We ran r2SCAN on a Sb5Se(310) slab (space group Cm, no. 8) and found that its surface energy is 0.20 J/m2.

We ran r2SCAN+U with the gap of HSE06, with independent particles on MgNi4O8 (space group R-3m, no. 166) (gap: HSE06, wavelength: 232, period: 120, width: 36, height: 180) and found that its film's refractive index n at 232 nm is 1.82 and its film's extinction coefficient k at 232 nm is 1.95.

When Sr7Sn3O2 (space group Cmmm, no. 65) is calculated with r2SCAN, the net moment is 0.00 μB/atom.

When BaSr3O4 (space group Pm-3m, no. 221) is calculated with r2SCAN, the lattice thermal conductivity in its best direction at 300 K by the Boltzmann equation in r2SCAN is 4.03 W/(m K).

We ran r2SCAN on Mg14CdBi (space group P-6m2, no. 187) and found that its bulk modulus is 42 GPa.

We ran r2SCAN+U on LiNi2O4 (space group Imma, no. 74) and found that its volume is 9.2 Å³/atom.

We ran r2SCAN on Hf4NiIr (space group I422, no. 97) (remark: the magnetic order is undecided) and found that its net moment is 0.08 μB/atom.

When GaGeSe (space group R-3m, no. 166) is calculated with HSE06 with spin-orbit coupling where it matters, over all directions, the mean electron mass is 0.12 m_e.

When HfZr2O (space group C2/c, no. 15) is calculated with r2SCAN, from the Fermi surface, the mean plasma frequency is 2.01 eV.

We ran r2SCAN on a perovskite LuGaO3(100) slab and found that its surface energy is 1.61 J/m2.

When InTaS2 (space group P-6m2, no. 187) is calculated with Eliashberg theory (on r2SCAN's linear response, with PBEsol's spin-orbit correction), the product of λ and the phonons' mean square energy is 202.4 meV² and the logarithmic mean energy of the phonons that couple in r2SCAN, with any correction for spin-orbit coupling is 10.5 meV.

We ran r2SCAN on BaCaCoN2 (space group C2/m, no. 12) and found that its free path beyond which half of the heat is carried at 300 K by the Boltzmann equation in r2SCAN is 42.6 nm and its share of the heat-carrying phonons' scattering that is by four-phonon collisions at 300 K by the Boltzmann equation in r2SCAN is 5.4 %.

We ran AMSET (r2SCAN's bands fitted to HSE06's, with spin-orbit coupling) on CdAlBiTe (space group R3m, no. 160) and found that its mobility of electrons at 300 K by AMSET is 25151 cm²/(V s), its mobility of electrons at 300 K by AMSET along the second-best axis is 32523 cm²/(V s), its rate at which polar phonons scatter electrons in the pure crystal at 300 K is 2.4 per ps and its share of polar phonons in the pure crystal's scattering of electrons at 300 K is 94 %.

We ran r2SCAN+rVV10 on Y2SnSe (space group I41/amd, no. 141) and found that its density is 5.78 g/cm³, its energy above competing phases is 2 meV/atom, its cohesive energy is 5.22 eV/atom and its states at Fermi level is 0.17 per eV per atom.

When HfNb3C4 (space group Pm-3m, no. 221) is calculated with r2SCAN, the spin polarisation of the current, negative for the minority spin is 0.00 %, the lowest plasma frequency of any direction is 6.62 eV, the highest plasma frequency of any direction is 6.62 eV, the resistivity times mean free path is 8.9 10⁻¹⁶ Ω m², the resistivity times mean free path, along the best axis is 8.9 10⁻¹⁶ Ω m² and the resistivity times mean free path, along the worst axis is 8.9 10⁻¹⁶ Ω m².

When a GeSiTe3(100) slab (space group P21/c, no. 14) is calculated with r2SCAN+D4, the ionization energy is 5.09 eV.

We ran r2SCAN+rVV10 on Sr5Bi3O (space group Pnma, no. 62) and found that its bulk modulus is 34 GPa.

We ran r2SCAN on a ScMo2O6(211) slab (space group P42/mnm, no. 136) and found that its surface energy is 1.14 J/m2.

When a Fe5GeB2(112) slab (space group I4/mcm, no. 140) is calculated with r2SCAN+rVV10, the surface energy is 2.40 J/m2.

We ran HSE06 on Al2(CN2)3 (space group R-3c, no. 167) and found that its volume is 10.7 Å³/atom.

When dolomite CaMg(CO3)2 is calculated with r2SCAN, the electronic permittivity by r2SCAN is 2.66.

When As4O6 (space group Fd-3m, no. 227) is calculated with r2SCAN, the mean electron mass is 1.98 m_e.

We ran r2SCAN on Y5BeS4 (space group I4/m, no. 87) and found that its bulk modulus is 85 GPa.

When Fe2Co5Si (space group Pbam, no. 55) is calculated with r2SCAN, the bulk modulus is 200 GPa.